Computed values

crystal  symmetry  case  functional  substitution energy [eV]
WMoS<sub>2</sub>Se<sub>2</sub>  P-6m2  Cr<sub>W</sub> (next to 6 S), substituted fraction x = 1/6  rVV10  0.62